{"compound": "NaCu₇O₄", "space_group": "C2/m", "system": "+4.5% shear deformation between [010] and [001]", "method": "DFT (PBE)", "ΔE vs. the undeformed cell [meV atom⁻¹]": 0.494, "shear stress component [GPa]": 0.292}
{"compound": "BaCaSi4", "space_group": "P2/m", "system": "+2% uniaxial strain along [010], other dimensions held", "method": "PET-OMAD-S (machine-learned potential)", "ΔE vs. the undeformed cell [meV atom⁻¹]": 3.053, "σ (uniaxial, tension positive) [GPa]": 2.076}
{"compound": "La2LuAlO6", "space_group": "C2/m", "system": "-3.6% uniaxial strain along [010]", "method": "LAK", "ΔE vs. the undeformed cell [meV atom⁻¹]": 12.75, "σ (uniaxial, tension positive) [GPa]": -8.520}
{"compound": "CsKHCl", "space_group": "P4mm", "system": "uniaxial ε_[001] = +2.4%, ε⊥ = 0", "method": "SevenNet-l3i5 (machine-learned potential)", "ΔE vs. the undeformed cell [meV atom⁻¹]": 1.122, "σ (uniaxial, tension positive) [GPa]": 0.380}